First-principles data

reaction CH3* → CH2* + H* on Si-terminated tetragonal WSi2(112) precovered with 4.8 CH3 per nm², slab cell with a surface area of 1.24 nm² by rev-vdW-DF2 (remark: not checked against measurements) -> reaction energy relative to isolated adsorbed species, without coadsorbate interactions -0.34 eV
Si–H bond-breaking reaction of silicon with HF in aqueous media (cluster model: SiH(SiH3)2–H), associative pathway, 4 additional explicit waters, etchant concentration 1 mol/L by r²SCAN-D4/SMD//B3LYP-D4 (remark: this method missed its lab check) -> Gibbs energy change ΔG for forming the prereaction complex from the separated reactants at 25 °C 30.7 kJ mol⁻¹, ΔG of the adduct intermediate with respect to the separate reactants at 25 °C 75.7 kJ mol⁻¹, G_rel of TS2 (Si-H scission, 2 H transfers, T = 25 °C, isolated reactants as zero) 73.4 kJ mol⁻¹, Gibbs free energy of the product complex relative to the separated reactants at 25 °C -22.2 kJ mol⁻¹